First-principles data

1. 4H-silicon carbide, N-on-C substitution complexed with a N-on-C substitution, ground-state configuration in each charge state: DFT-HSE06 (remark: the pair may not be bound; not checked against measurements) lowest principal value of the elastic dipole (positive if it expands the crystal) (charge +1, Fermi level at the valence band top) -12.5 eV, middle principal value of the elastic dipole (positive if it expands the crystal) (charge +1, Fermi level at the valence band top) -7.2 eV, highest principal value of the elastic dipole (positive if it expands the crystal) (charge +1, Fermi level at the valence band top) -0.4 eV
2. monoclinic hafnia (space group P2$_{1}$/c, No. 14), Mg-on-Hf substitution complexed with a Sc-on-Hf substitution, ground-state configuration in each charge state: DD-r2SCAN (remark: the supercell may bias an open shell's anisotropy; not checked against measurements) lowest principal value of the elastic dipole (positive if it expands the crystal) (charge 0) -4.6 eV, middle principal value of the elastic dipole (positive if it expands the crystal) (charge 0) 0.8 eV, highest principal value of the elastic dipole (positive if it expands the crystal) (charge 0) 6.0 eV
3. alpha-aluminum oxide, Hf-on-Al substitution complexed with an Al vacancy, ground-state configuration in each charge state: DD-r2SCAN (remark: the supercell may bias an open shell's anisotropy; not checked against measurements) lowest principal value of the elastic dipole (positive if it expands the crystal) (charge -1, Fermi level at the valence band top) 15.6 eV, middle principal value of the elastic dipole (positive if it expands the crystal) (charge -1, Fermi level at the valence band top) 21.8 eV, highest principal value of the elastic dipole (positive if it expands the crystal) (charge -1, Fermi level at the valence band top) 30.2 eV